Computed values

We ran DFT (PBE) on a sheet of ReSeTe and found that its near-Fermi-level density of states (DOS, window half-width ≈ 0.2 eV) is 0.853 states/eV per atom and its mean 2D Young's modulus is 3.94 N/m.
When rhombohedral ZnHgSSe [R3m] is calculated with DFT-LDA, the formation energy from the elements is -0.5 eV atom⁻¹.
When orthorhombic lead bismuth niobium oxide Pb2BiNbO6 [Pmm2] is calculated with r2SCAN+rVV10, the volume is 17 Å^3/atom.
When Al3InN4 [P-43m] (at 4.5 GPa) is calculated with r2SCAN+D4, the calculated energy band gap is 3.0 eV.